Calculated properties

the transition state for diffusion of H into the Si-terminated C49-TiSi2(021) surface, axes a < c < b, the most weakly bound atom of an adsorbed layer of 9.8 H atoms/nm² (8 per cell), with the others left on the surface, between its most stable site up to 2.37 Å deep and that 2.37 to 4.73 Å deep
functional: rev-vdW-DF2
remark: the real surface would probably be partly covered by its own adatoms; the saddle leads to a state with another adatom moved
largest displacement of a host atom (in the cell, from all its H atoms together): 0.36 Å
strain energy of the host lattice (in the cell, from all its H atoms together): 1.02 eV